First-principles data

[scalar-relativistic r2SCAN] isolated neutral Ne–Tl diatomic system, lowest state found, φ defined by V(r) = (Z_1Z_2e²/4πε_0r)φ(r) (remark: not checked against measurements): screening function Φ(R = 0.25 Å) = 0.167, screening function Φ(R = 0.3 Å) = 0.129, screening function Φ(R = 0.35 Å) = 0.101, screening function Φ(R = 0.4 Å) = 0.0814, screening function Φ(R = 0.45 Å) = 0.0659, screening function Φ(R = 0.5 Å) = 0.0536
[ωB97M-V//ωB97X-D3(BJ)] gaseous WOCl4(SMe2), name: tetrachloro(dimethyl sulfide)oxotungsten (remark: not checked against measurements; far from the other functionals): adiabatic electron affinity = 3.57 eV, vertical detachment energy (VDE) of the anion = 3.76 eV
[a collision-limit estimate on PBE0-D3(BJ) with Lindemann falloff] gas-phase reaction CO2 → CO + O (remark: not checked against measurements; the products need a change of spin): log k upper limit (base 10, k in s⁻¹) at 300 °C and 100 Pa N2 = -39.8
[LAK on r2SCAN geometries] non-crystalline In-Zn oxide of metal composition In:Zn = 2:1, Zn atom (bonded to 4 O at 1.90 to 2.08 Å), sample 2, generated by quenching, no defect introduced (remark: such values missed their lab check; a learned potential made the glass; the sign means little, as η is near 1): C_Q(⁶⁷Zn) = 24.7 MHz